DFT results

With DFT (r2SCAN), we obtain for Ti2Mg2SrO7 [Imm2, no. 44] (-1% uniaxial strain parallel to [100]) a theoretical bandgap energy of 2.7 eV.